DFT results

Compound; System; Method; Remark; Result
pristine Cu₂O(111); "C atom (in C5HF6O2; bonded to O and 2 C; one of 2 alike) of reacted hexafluoroacetylacetone (enol) (split into C5HF6O2 (on Cu) and H (on O)), coverage 0.81 per nm²"; r2SCAN+rVV10; "another termination may be more stable; the surface is metastable, as it has a lower form; includes a rearrangement of the slab; other products may be lower"; "bond length C-O 1.26 Å; shortest bond length C-C 1.40 Å; longest bond length C-C 1.54 Å; height above the adsorbate-free surface's top heavy atom 2.0 Å"
hydroxyl-covered monoclinic ZrO₂(1̄11) with a bridging OH density of 4.5 × 10¹⁴ cm⁻²; "C atom (bonded to O and W; one of 6 alike) of intact adsorbed W(CO)6, coverage 0.75 per nm²"; r2SCAN+rVV10; -; "bond length C-O 1.14 Å; bond length C-W 2.05 Å; height above the adsorbate-free surface's top heavy atom 2.5 Å"